Ag2BiGaSe4 (I-4); HSE06; calculated density 5.882 g/cm^3; nearest-neighbor distance averaged over all atoms 2.542 Å; unit cell dimension a 6.152 Å; unit-cell edge length c 12.09 Å; average Bi-site bond length (4 nearest neighbors) 2.825 Å
cubic Pt-Ni compound Pt7Ni (No. 225); r2SCAN; calculated density 19.90 g/cm^3; nearest-neighbor distance averaged over all atoms 2.759 Å; unit cell dimension a 7.805 Å; average Ni-site bond length (12 nearest neighbors) 2.759 Å